DFT results

With RPBE on r²SCAN geometries, we obtain for one impact of a neutral 35 eV Ar atom on bare (110) face of W (incident along the normal, on a line that passes 0.87 Å from W at the top and 0.84 Å from W 2.1 Å below the top, slab at 0 K, at the moment of the greatest force on the projectile) (remark: not checked against measurements; one trajectory, not a mean) a potential energy with respect to the substrate at rest and the projectile at infinite separation of 22.82 eV.

With r²SCAN, we obtain for one impact of a neutral 25 eV Ar atom on structurally rearranged model of a-Si3N4 with F and NH species (incident along the normal, aimed at a point 0.1 Å from the highest Si atom, on a line that passes 0.69 Å from F 0.6 Å above the top and 0.10 Å from Si 0.8 Å below the top, slab at 0 K, at the moment of the greatest force on the projectile) (remark: not checked against measurements; one trajectory, not a mean; a learned potential made the glass) a potential energy with respect to the substrate at rest and the projectile at infinite separation of 7.79 eV.

With PBEsol on r²SCAN geometries, we obtain for one impact of a neutral 50 eV Ar atom on bare silicon (100) with p(2×2) dimer buckling (incident along the normal, aimed at a point 0.1 Å from the middle of the widest gap between the top atoms, on a line that passes 2.00 Å from Si 1.4 Å below the top and 0.10 Å from Si 2.7 Å below the top, slab at 0 K, at the moment of the greatest force on the projectile) (remark: not checked against measurements; one trajectory, not a mean) a potential energy with respect to the substrate at rest and the projectile at infinite separation of 23.04 eV.

With PBEsol on r²SCAN geometries, we obtain for one impact of a neutral 25 eV Ar atom on amorphous SiO2 with 1.4 free OH per nm² (incident along the normal, aimed at a point 0.1 Å from the middle of the widest gap between the top atoms, on a line that passes 0.78 Å from O 3.4 Å below the top and 1.48 Å from Si 3.7 Å below the top, slab at 0 K, at the moment of the greatest force on the projectile) (remark: not checked against measurements; one trajectory, not a mean; a learned potential made the glass) a potential energy with respect to the substrate at rest and the projectile at infinite separation of 7.61 eV.

Calculations on one impact of a neutral 50 eV Ar atom on bare monoclinic HfO2(-111) slab (incident along the normal, aimed at a point 0.1 Å from the highest Hf atom, on a line that passes 1.69 Å from O at the top and 0.10 Å from Hf 0.9 Å below the top, slab at 0 K, at the moment of the greatest force on the projectile) with PBEsol on r²SCAN geometries (remark: not checked against measurements; the pseudopotentials make the closest collision's repulsion too high; one trajectory, not a mean) yield a potential energy with respect to the substrate at rest and the projectile at infinite separation of 40.24 eV.

With PBEsol on r²SCAN geometries, we obtain for one impact of a neutral 25 eV Ar atom on bare (110) face of Mo (incident along the normal, aimed at a point 0.1 Å from the middle of the widest gap between the top atoms, on a line that passes 1.56 Å from Mo at the top and 1.72 Å from Mo at the top, slab at 0 K, at the moment of the greatest force on the projectile) (remark: not checked against measurements; one trajectory, not a mean) a potential energy with respect to the substrate at rest and the projectile at infinite separation of 12.65 eV.

Calculations on one impact of a neutral 14.3 eV Xe atom on bare (111) face of Pt (incident angle 45° (0° = normal), undeflected path 1.40 Å from one Pt and 1.12 Å from a second, both in the topmost layer, sample at 0 K, frame with the highest force on the projectile) with r²SCAN+rVV10 on r²SCAN geometries (remark: not checked against measurements; one trajectory, not a mean) yield a potential energy with respect to the substrate at rest and the projectile at infinite separation of 5.05 eV.

With PBEsol on r²SCAN geometries, we obtain for one impact of a neutral 25 eV H atom on two-dimensional MoS2 monolayer (incident along the normal, on a line that passes 1.44 Å from S at the top and 1.89 Å from S at the top, slab at 0 K, at the moment of the greatest force on the projectile) (remark: not checked against measurements; one trajectory, not a mean) a potential energy with respect to the substrate at rest and the projectile at infinite separation of 0.33 eV.

Calculations on one impact of a neutral 50 eV Ar atom on bare (111) face of Cu (θi = 0° from the normal, aim point 0.1 Å off the topmost Cu, impact parameter b = 0.10 Å (top Cu) and 1.36 Å (Cu, 2.1 Å deep), T_slab = 0 K, at peak projectile force F_max) with RPBE on r²SCAN geometries (remark: not checked against measurements; one trajectory, not a mean) yield a potential energy with respect to the substrate at rest and the projectile at infinite separation of 32.81 eV.

With r²SCAN+rVV10 on r²SCAN geometries, we obtain for one impact of a neutral 30 eV Ar atom on graphite cut parallel to the (0001) plane (incident along the normal, on a line that passes 0.70 Å from C at the top and 0.72 Å from C at the top, slab at 0 K, at the moment of the greatest force on the projectile) (remark: not checked against measurements; one trajectory, not a mean) a potential energy with respect to the substrate at rest and the projectile at infinite separation of 15.17 eV.

Calculations on one impact of a neutral 25 eV Ar atom on Si0.5Ge0.5(100)-2×1 passivated with one chlorine atom per dimer atom (incident along the normal, aimed at a point 0.1 Å from the middle of the widest gap between the top atoms, on a line that passes 1.85 Å from Ge 1.2 Å below the top and 0.23 Å from Ge 2.5 Å below the top, slab at 0 K, at the moment of the greatest force on the projectile) with RPBE on r²SCAN geometries (remark: not checked against measurements; one trajectory, not a mean) yield a potential energy with respect to the substrate at rest and the projectile at infinite separation of 18.33 eV.

With r²SCAN, we obtain for one impact of a neutral 5 eV O atom on bare (0001) face of Ru (θi = 0° from the normal, aim point 0.1 Å off the topmost Ru, impact parameter b = 0.10 Å (top Ru) and 1.48 Å (Ru, 2.0 Å deep), T_slab = 0 K, at peak projectile force F_max) (remark: not checked against measurements; one trajectory, not a mean) a potential energy with respect to the substrate at rest and the projectile at infinite separation of 4.20 eV.